CrRh4 (space group I4/m), -1% uniaxial strain parallel to [100]; rev-vdW-DF2; net spin moment: 0.31 μB/atom
SrYNO (space group P4/mmm), same cell size and shape as CaYNO; r2SCAN; calculated direct band gap: 0.556 eV
Nb3IrNi2 (space group P4/mmm), same cell size and shape as Nb3IrPt2; PET-OMat-S (machine-learned potential); frequency of the lowest Γ-point optical mode (negative values denote imaginary frequencies): 65.21 cm^-1
Sc2S (space group P4/nmm); AM05; E_form: -1.36 eV atom⁻¹
Ba4Ga3Si5 (space group P3m1); PET-OMat-S (machine-learned potential); B0: 45 GPa
GaAsSSe3 (space group P1), same cell size and shape as GaPSSe3; PBEsol; frequency of the lowest Γ-point optical mode (negative values denote imaginary frequencies): 43.62 cm^-1
Mo2IrNi (space group Pmmm); LDA; E_form: -0.17 eV atom⁻¹
LuAu2In2 (space group I4/mmm); PBEsol; ħω_p (directional average): 6.030 eV; ħω_p,ab: 6.567 eV; Drude ħω_p (c-axis component): 4.780 eV; product of resistivity and electron mean free path, averaged over directions: 12.36 10⁻¹⁶ Ω m²; basal-plane ρλ: 10.58 10⁻¹⁶ Ω m²; ρλ figure of merit for c-axis transport: 18.59 10⁻¹⁶ Ω m²
Ca2SrZr2O7 (space group I4/mmm); AM05; effective mass of electrons: 0.52 m_e
Rb3Cr3Se5S (space group Cm); HSE06; ρ: 4.776 g cm⁻³; mean distance to the closest neighbouring atom: 2.728 Å; lattice parameter a: 6.616 Å; unit cell dimension b: 11.46 Å; unit cell dimension c: 8.007 Å; conventional unit cell angle β: 106.0 degrees
OsSi4P4 (space group P1), -1.5% uniaxial strain parallel to [010]; PET-OMat-S+D3(BJ) (machine-learned potential); strain-induced change in total energy: 2.428 meV atom⁻¹; uniaxial stress (tension positive): -3.150 GPa
Hg2Mg3S3Te2 (space group R3m); PBEsol; frequency of the lowest Γ-point optical mode (negative values denote imaginary frequencies): 18.41 cm^-1
ZnHfO3 (space group R3c); r2SCAN; effective mass of electrons: 0.41 m_e
BaAgZn2Ga (space group Imm2); HSE06; Debye temperature ΘD from the average sound velocity: 199.3 K
K5AuI4 (space group C2/m); LDA (remark: doubtful: it includes the strain energy of another functional's geometry); E_form: -1.37 eV atom⁻¹
SrIn2O4 (space group Pnma); r2SCAN; calculated direct band gap: 2.646 eV; vs measured: band gap 3.6 eV (tunnel structure)